At the r²SCAN+SOC level, the (110) surface plane of ordered Ba0.5Sr0.5Si2 (space group C222_1) (film thickness 13.3 Å) (remark: doubtful: it includes the strain energy of another functional's geometry) shows a surface formation energy of 0.89 J m⁻².

According to DFT (PBE), the (001) surface plane of TiO2 (space group Pnma) (film thickness 9.0 Å) (remark: doubtful: it includes the strain energy of another functional's geometry) has a surface formation energy of 0.64 J m⁻². In experiments on TiO2 (rutile, P42/mnm), the mean surface energy is 2.2 J/m² (calorimetry).

According to PET-OMat-S (machine-learned potential), the (110) surface plane of KFe2S3 (space group Cmcm) (film thickness 20.0 Å) has a surface formation energy of 0.10 J m⁻².

According to DFT (PBEsol), the (101) surface plane of θ-Al2Cu (space group I4/mcm) (film thickness 7.5 Å) has a surface formation energy of 1.30 J m⁻².

At the r2SCAN meta-GGA level, the (110) surface of EuS (space group Fm-3m) (6.1 Å film) (remark: doubtful: it includes the strain energy of another functional's geometry) shows a surface formation energy of 1.05 J m⁻².

According to DFT (PBE), the (001) surface plane of CoNiGeSi (space group P2_1/m) (film thickness 17.6 Å) (remark: doubtful: it includes the strain energy of another functional's geometry) has a surface formation energy of 1.66 J m⁻².

According to DFT-LDA, the (010) surface of Ga2InP2As (space group Imm2) (6.0 Å film) (remark: doubtful: it includes the strain energy of another functional's geometry) has a surface formation energy of 0.96 J m⁻².

At the SCAN level, the (100) surface plane of beta-LiGaO2 (film thickness 8.1 Å) (remark: doubtful: it includes the strain energy of another functional's geometry) shows a surface formation energy of 1.51 J m⁻².

According to DFT-LDA, the (11-20) surface plane of Si2CGe (space group P3m1) (film thickness 3.5 Å) (remark: doubtful: it includes the strain energy of another functional's geometry) has a surface formation energy of 0.63 J m⁻².

According to PW91, the (10-10) surface plane of PbS (space group P6_3mc) (film thickness 14.2 Å) (remark: doubtful: it includes the strain energy of another functional's geometry) has a surface formation energy of 0.29 J m⁻².

According to PET-MAD-S 1.6+D3(BJ) (machine-learned potential), the (11-20) surface plane of hexagonal ZnSe (film thickness 8.1 Å) has a surface formation energy of 0.54 J m⁻². Experiment gives ZnSe (F-43m) a surface energy of 0.6 J/m² ((110) face, fracture energy, fracture experiments).

At the PET-MAD-S 1.6+D3(BJ) (machine-learned potential) level, the (11-20) surface of MgCd2O3 (space group P3m1) (7.0 Å film) shows a surface formation energy of 1.14 J m⁻².

According to MACE-MPA-0 (machine-learned potential), the (110) surface of CdO (space group Fm-3m) (6.8 Å film) has a surface formation energy of 1.08 J m⁻². In experiments on CdO (Fm-3m), the mean surface energy is 0.5 J/m² (rough surface enthalpy from heat of dissolution of powder, heat of solution calorimetry).

At the revPBE level, the (10-10) surface plane of hexagonal CdTe (film thickness 16.2 Å) (remark: doubtful: it includes the strain energy of another functional's geometry) shows a surface formation energy of 0.12 J m⁻².

At the DFT (PBEsol) level, the (11-20) surface plane of FeNiAs4 (space group R-3m) (film thickness 6.1 Å) (remark: doubtful) shows a surface formation energy of 0.74 J m⁻².

According to PW91, the (100) surface plane of beta-Ga2O3 (space group C2/m) (film thickness 12.1 Å) (remark: doubtful: it includes the strain energy of another functional's geometry) has a surface formation energy of 0.56 J m⁻².

According to PET-OMAD-S (machine-learned potential), the (001) surface plane of Ruddlesden-Popper Ba2PbO4 (film thickness 19.9 Å) has a surface formation energy of 0.60 J m⁻².

According to DFT (PBEsol), the (10-10) surface plane of WMo2 (space group P-3m1) (film thickness 11.5 Å) has a surface formation energy of 3.36 J m⁻².

At the DFT (PBE) level, the (11-20) surface plane of ordered CdSe0.5Te0.5 (space group P3m1) (film thickness 6.8 Å) shows a surface formation energy of 0.20 J m⁻².

At the revPBE level, the (001) surface plane of FeSe2 (space group Pa-3) (film thickness 11.4 Å) (remark: doubtful: it includes the strain energy of another functional's geometry) shows a surface formation energy of 0.70 J m⁻².

At the DFT (PBEsol) level, the (100) surface plane of SrPbCuO3 (space group Imm2) (film thickness 5.3 Å) shows a surface formation energy of 1.07 J m⁻².

At the DFT (PBEsol) level, the (010) surface plane of NaAlO2 (space group Pna2_1) (film thickness 3.5 Å) (remark: doubtful: it includes the strain energy of another functional's geometry) shows a surface formation energy of 1.43 J m⁻².

According to DFT-LDA, the (010) surface plane of Al2GeSiO7 (space group Cm) (film thickness 7.8 Å) (remark: doubtful: it includes the strain energy of another functional's geometry) has a surface formation energy of 1.98 J m⁻².

According to DFT (PBEsol), the (100) surface plane of Cu2GaBS4 (space group I-4) (film thickness 10.2 Å) has a surface formation energy of 1.10 J m⁻².